Zr3Ni [Cmcm]
functional: DFT-r2SCAN
formation enthalpy: -0.15 eV atom⁻¹

Ag15BiAl16Te8S24 [P1]
functional: r2SCANh
formation enthalpy: -0.79 eV atom⁻¹

Cs₂GeCl₄ [Pnma, orthorhombic], no spin
functional: r2SCAN+rVV10
formation enthalpy: -1.80 eV atom⁻¹

CaYCuHgO4 [P2/m]
functional: DFT-HSE06
formation enthalpy: -2.14 eV atom⁻¹

N₈O₁₆CuP₇F₄₈ [Cmmm, orthorhombic]
functional: HSE06+D3
formation enthalpy: -1.73 eV atom⁻¹

RbSc3Ta2W2O16 [C2/m]
functional: DFT-HSE06
formation enthalpy: -2.86 eV atom⁻¹

Ir₂FeTi [Fm-3m, cubic]
functional: DFT-r2SCAN
formation enthalpy: -0.55 eV atom⁻¹

NiCdLa₂O₆ [P2₁/c, monoclinic]
functional: DFT-r2SCAN
formation enthalpy: -2.43 eV atom⁻¹